Computed values

We ran DD-RSH-CAM on an Ar interstitial (Ar$_\text{i}$) in corundum-type Ga$_2$O$_3$ and found that its nearest-neighbour distance d$_{NN}$ of Ar (neighbour: Ga), charge +2 is 2.23 angstrom and its nearest-neighbour distance d$_{NN}$ of Ar (neighbour: O), charge 0 is 2.27 angstrom.